Q: What does a learned potential, on a structure that the potential relaxed and DFT didn't give for ZnBr (P-3m1, trigonal)?
A: The volume by a learned potential, on a structure that it relaxed and DFT didn't is 25.61 Å³ per atom, the formation energy by a learned potential, on a structure that it relaxed and DFT didn't is -0.702 eV per atom and the energy above rivals by a learned potential, on a structure that it relaxed and DFT didn't is 122 meV per atom.

Task: estimate the r2SCAN+rVV10 result for delafossite copper(I) gallium oxide.
Answer: density 6.36 g/cm³, energy above competing phases -10 meV/atom and cohesive energy 4.77 eV/atom
In experiments on CuGaO2 (R-3m), the density is 6.034 g/cm³ (X-ray).

Task: estimate the r2SCAN meta-GGA result for Na4TlNiO3 (P4/mmm, tetragonal).
Answer: energy of formation -1.14 eV/atom

Q: What does r2SCAN+rVV10 give for MgAl2SbAsSe4 (P3m1, trigonal)?
A: The volume is 25.5 Å³/atom.

Task: estimate the r2SCAN with spin-orbit coupling in second variation result for WFe2B4 (Immm, orthorhombic).
Answer: orbital moment of the most magnetic atom in r2SCAN 0.031 μB

Task: estimate the r2SCAN+rVV10 result for In2HfGeTe6 (P3, trigonal).
Answer: volume 31.9 Å³/atom

Q: What does r2SCAN+rVV10 give for PmP2O6Br (P21, monoclinic)?
A: The volume is 15.8 Å³/atom.

Task: estimate the r2SCAN meta-GGA result for Cs3PrN2 (P-421m, tetragonal).
Answer: volume 60.8 Å³/atom

Q: What does r2SCAN meta-GGA give for Fe4Be21B3 (R-3m)?
A: The volume is 7.7 Å³/atom.

Q: What does r2SCAN+U give for NaYCoWO6 (P21, monoclinic)?
A: The density is 6.50 g/cm³ and the energy above competing phases is 1 meV/atom.

Task: estimate the r2SCAN meta-GGA result for vanadium(V) oxide arsenate (P1, triclinic).
Answer: energy of formation -1.59 eV/atom

Q: What does r2SCAN meta-GGA give for Y5N4 (P-3m1, trigonal)?
A: The density is 5.50 g/cm³, the energy above competing phases is 14 meV/atom, the cohesive energy is 6.14 eV/atom and the states at Fermi level is 0.21 per eV per atom.

Q: What does r2SCAN+rVV10 give for Zn3O2Te (I4/mmm)?
A: The density is 6.86 g/cm³, the energy above competing phases is 272 meV/atom and the cohesive energy is 3.22 eV/atom.

Task: estimate the HSE06 hybrid DFT result for PdSiTeO6 (P312, trigonal).
Answer: calculated least direct gap 3.63 eV

Task: estimate the r2SCAN+rVV10 result for PbSnSe2 (R-3m, rhombohedral).
Answer: volume 27.9 Å³/atom

Task: estimate the r2SCAN+U result for ScNbO4 (Pnc2).
Answer: net moment 0.00 μB/atom